bare NiAl(110), inhibitor layer of butanethiol (bound by BuSH → C4H9S* + ½ H2), 0.92 nm² cell, 1.1 molecules per nm² by r2SCAN+rVV10 => fractional surface coverage by the molecules' van der Waals spheres 0.32, diameter of the largest gap in the layer 5.7 Å, mean z$_{top}$ of the molecules above the surface 4.9 Å
bare cubic TaN(100), distorted, inhibitor layer of 3-hexyne (bound by hexyne → C6H9* + ½ H2), 1.54 nm² cell, 0.6 molecules per nm² by r2SCAN+rVV10 (remark: its electronic state is in doubt) => fractional surface coverage by the molecules' van der Waals spheres 0.24, diameter of the largest gap in the layer 9.5 Å, mean z$_{top}$ of the molecules above the surface 3.9 Å
clean TiN (100) facet, inhibitor layer of phenol (bound by phenol → C6H5O* + ½ H2), 1.78 nm² cell, 0.6 molecules per nm² by r2SCAN+rVV10 (remark: its electronic state is in doubt) => fractional surface coverage by the molecules' van der Waals spheres 0.21, diameter of the largest gap in the layer 11.5 Å, mean z$_{top}$ of the molecules above the surface 3.1 Å
clean (110) surface of molybdenum, inhibitor layer of benzenethiol (bound by PhSH → C6H5S* + ½ H2), 1.54 nm² cell, 0.7 molecules per nm² by r2SCAN+rVV10 => fractional surface coverage by the molecules' van der Waals spheres 0.27, diameter of the largest gap in the layer 8.1 Å, mean z$_{top}$ of the molecules above the surface 2.8 Å
OH-terminated amorphous HfO$_2$ (6.7 OH nm⁻²), inhibitor layer of 1-octanethiol (bound by OctSH + OH* → C8H17S* + H2O), 1.19 nm² cell, 0.8 molecules per nm² by r2SCAN+rVV10 (remark: one patch of a glass that a learned potential made) => fractional surface coverage by the molecules' van der Waals spheres 0.46, diameter of the largest gap in the layer 5.4 Å, mean z$_{top}$ of the molecules above the surface 2.3 Å